{"formula": "a-InGaZnO₄ model prepared by cooling at 270 K/ps", "case": "Ga atom (bonded to 4 O; 3.72 Å from the defect) at interstitial H (charge -1; as H on metal; nearest metals In at 1.8 Å, Zn at 2.1 Å, In at 2.8 Å, Ga at 3.1 Å and Zn at 3.3 Å)", "xc": "HSE06 on r²SCAN geometries", "remark": "such values missed their lab check; a learned potential made the glass; usually not the lowest form at this charge; includes a lasting rearrangement of the glass", "⁷¹Ga quadrupole coupling constant (C_Q) [MHz]": 18.0}